We ran r2SCAN on Ti2Be17 (R-3m) and found that its closest Be–Be contact distance is 2.10 Å and its minimum titanium–beryllium bond distance d_min is 2.55 Å.